{"formula": "NaSr2LaSe4", "sg": "P2/m", "xc": "M06-SX", "computed E_gap [eV]": 2.47}
{"formula": "cubic ScPdAuSn", "sg": "F-43m, #216", "case": "constrained to the ScPdCuSn lattice", "xc": "r2SCAN meta-GGA", "computed E_gap [eV]": 0.00}
{"formula": "orthorhombic Pd2Ag2Ga", "sg": "Fmmm, #69", "xc": "HSE06 hybrid DFT", "computed E_gap [eV]": 0.00}
{"formula": "monoclinic PbMnBr2I2", "sg": "C2/m, #12", "xc": "DD-PBE0", "computed E_gap [eV]": 3.47}